DFT results

Mn3Fe2Pt in P3m1 / OFR2 (remark: not the ground state) / density of electronic states g(E) within roughly 0.2 eV on either side of the Fermi level: 0.981 states/eV per atom / near-EF spin polarization: -55.94 % / largest local spin magnetic moment μ_spin: 3.590 Bohr magnetons
PbO2 in I41/amd, (100) biaxial strain, ε = +1% / optPBE-vdW / density of electronic states g(E) within roughly 0.2 eV on either side of the Fermi level: 0.623 states/eV per atom / ΔE vs. the undeformed cell: 1.469 meV atom⁻¹ / ⟨σ∥⟩ (tension positive): 1.536 GPa